DFT results

LuCuS2 (lutetium copper sulfide) (P3m1)
functional: HSE06
crystallographic density D_x: 6.313 g/cc
nearest-neighbor distance averaged over all atoms: 2.404 Å
lattice parameter a: 3.869 Å
unit-cell parameter c: 6.139 Å
mean Lu-site bond distance (CN = 6): 2.692 Å

ClO2Rb (Cmcm)
functional: r²SCAN
crystallographic density D_x: 3.169 g/cc
nearest-neighbor distance averaged over all atoms: 1.917 Å
lattice parameter a: 6.351 Å
b-axis length: 6.461 Å
unit-cell parameter c: 7.811 Å
mean Rb-site bond distance (CN = 8): 3.043 Å

H (Pa-3), under 4 GPa pressure
functional: HSE06+D3
remark: doubtful: the pseudopotential, basis or grid may have caused an error
crystallographic density D_x: 0.264 g/cc
experimental value: H2 (solid, P63/mmc) at ambient pressure: density 86.48 kg/m³ (13.803 K, para-hydrogen, at triple point)

SrLaPd2Sb2 (strontium lanthanum palladium antimonide) (P-3m1)
functional: PBEsol
crystallographic density D_x: 7.395 g/cc
nearest-neighbor distance averaged over all atoms: 2.875 Å
lattice parameter a: 4.534 Å
unit-cell parameter c: 8.612 Å
mean Sr-site bond distance (CN = 12): 3.443 Å

PbCd2Se3 (lead cadmium selenide) (Imm2)
functional: r²SCAN
crystallographic density D_x: 5.759 g/cc
nearest-neighbor distance averaged over all atoms: 2.698 Å
lattice parameter a: 4.398 Å
b-axis length: 13.84 Å
unit-cell parameter c: 6.337 Å
Se-site bond distance averaged over the first neighbor shell: 2.713 Å

intermetallic Hf2Pt3Al (R-3m)
functional: r²SCAN
crystallographic density D_x: 15.96 g/cc
nearest-neighbor distance averaged over all atoms: 2.696 Å
lattice parameter a: 5.326 Å
unit-cell parameter c: 12.31 Å
mean Hf-site bond distance (CN = 16): 3.099 Å

AsK4Na2Sb (P-6m2)
functional: HSE06
crystallographic density D_x: 2.350 g/cc
nearest-neighbor distance averaged over all atoms: 3.330 Å
lattice parameter a: 5.491 Å
unit-cell parameter c: 10.80 Å
mean Sb-site bond distance (CN = 3): 3.170 Å

W3Ru5 (P-6m2)
functional: r²SCAN
crystallographic density D_x: 15.21 g/cc
nearest-neighbor distance averaged over all atoms: 2.702 Å
lattice parameter a: 2.752 Å
unit-cell parameter c: 17.59 Å
mean W-site bond distance (CN = 12): 2.744 Å

YbPt2Si2 (ytterbium platinum silicide) (I4/mmm)
functional: r²SCAN
crystallographic density D_x: 12.04 g/cc
nearest-neighbor distance averaged over all atoms: 2.554 Å
mean Pt-site bond distance (CN = 4): 2.446 Å

BaLa4O10SrZn2 (I422)
functional: r²SCAN
crystallographic density D_x: 6.552 g/cc
nearest-neighbor distance averaged over all atoms: 2.201 Å
lattice parameter a: 6.871 Å
unit-cell parameter c: 11.50 Å
average distance from Ba to its 10 nearest neighbors: 2.952 Å
average distance from Sr to its 10 nearest neighbors: 2.901 Å

intermetallic SrZnHgAl2 (Cmcm)
functional: r²SCAN
crystallographic density D_x: 6.204 g/cc
nearest-neighbor distance averaged over all atoms: 2.759 Å
lattice parameter a: 6.176 Å
b-axis length: 11.57 Å
unit-cell parameter c: 6.107 Å
average distance from Zn to its 5 nearest neighbors: 2.615 Å

intermetallic ZrTi (P-3m1), superlattice period 4 + 4
functional: PBEsol
crystallographic density D_x: 5.903 g/cc
nearest-neighbor distance averaged over all atoms: 2.917 Å
lattice parameter a: 3.038 Å
unit-cell parameter c: 19.59 Å
average distance from Ti to its 12 nearest neighbors: 2.952 Å
average distance from Zr to its 12 nearest neighbors: 3.100 Å

LuPd2Ge2 (lutetium palladium germanide) (I4/mmm)
functional: r²SCAN
crystallographic density D_x: 9.958 g/cc
nearest-neighbor distance averaged over all atoms: 2.587 Å
lattice parameter a: 4.188 Å
unit-cell parameter c: 10.14 Å
mean Ge-site bond distance (CN = 5): 2.466 Å

Sr2Cd3O5 (Immm)
functional: PBEsol
crystallographic density D_x: 6.544 g/cc
nearest-neighbor distance averaged over all atoms: 2.267 Å
lattice parameter a: 3.359 Å
b-axis length: 4.483 Å
unit-cell parameter c: 19.97 Å
Cd-site bond distance averaged over the first neighbor shell: 2.229 Å

TiMoN (titanium molybdenum nitride) (P4/mmm)
functional: r²SCAN
crystallographic density D_x: 7.289 g/cc
nearest-neighbor distance averaged over all atoms: 2.079 Å
lattice parameter a: 2.911 Å
unit-cell parameter c: 4.242 Å
mean Mo-site bond distance (CN = 2): 2.121 Å

B3Sb2P (Cmc21)
functional: r²SCAN
crystallographic density D_x: 5.439 g/cc
nearest-neighbor distance averaged over all atoms: 2.061 Å
lattice parameter a: 10.57 Å
b-axis length: 6.096 Å
unit-cell parameter c: 5.815 Å
average distance from P to its 4 nearest neighbors: 1.978 Å